Calculated properties

With HSE06, we obtain for neutral tellurium on the scandium site (next to 6 Sb) in Sc₃Sb₂Te (P6₃/mmc, No. 194) (supercell size: 48 atoms) a density of states within about 0.4 eV of the Fermi level of 0.438 states/eV per atom. With PBEsol, we obtain for As substituting for P (next to 6 Rh and 3 Ti) in TiRhP (P31m) (1 in 9) a density of states within about 0.4 eV of the Fermi level of 0.662 states/eV per atom. Calculations on substitutional tantalum on the yttrium site in YB₄ (yttrium tetraboride) (P4/mbm, No. 127) (1/8 substitution) with PBEsol yield a density of states within about 0.4 eV of the Fermi level of 0.131 states/eV per atom. Calculations on V₂CoNiSi₂ (R3̄m, No. 166) with LDA yield a density of states within about 0.4 eV of the Fermi level of 0.908 states/eV per atom, a spin polarisation near the Fermi level of 12.95 % and a largest spin moment on one atom of 0.805 μB. Calculations on Sr₅Mg (R32, No. 155) with PBEsol yield a density of states within about 0.4 eV of the Fermi level of 1.341 states/eV per atom. Calculations on YC₂ (yttrium dicarbide) (C2/m, No. 12) with r2SCAN yield a density of states within about 0.4 eV of the Fermi level of 0.112 states/eV per atom. With optB86b-vdW, we obtain for a neutral tin vacancy in Pd₉Sn₂Bi (P4/mmm, No. 123) (supercell size: 24 atoms) a density of states within about 0.4 eV of the Fermi level of 0.616 states/eV per atom. Calculations on CrPd₁₄Ga (P4/mmm, No. 123) with HSE06 yield a density of states within about 0.4 eV of the Fermi level of 0.583 states/eV per atom, a spin polarisation near the Fermi level of 48.04 % and a largest spin moment on one atom of 3.664 μB.